Within r²SCAN+rVV10, the (113) surface of Pr$_2$ZnBi$_4$ (P$\bar{4}$m2) is found to have an electron work function of 4.17 eV. The (10$\bar{1}$2) surface of ThNi$_4$B (P6/mmm) (spin-restricted) was studied in r2SCAN, where its electron work function equals 3.99 eV. Within r2SCAN, the (310) surface of Mn3GeC (Pm-3m) is found to have an electron work function of 4.21 eV. The (001) surface of Ba$_3$Sn$_2$ (P4/mbm) was studied in r²SCAN+rVV10, where its electron work function equals 2.39 eV.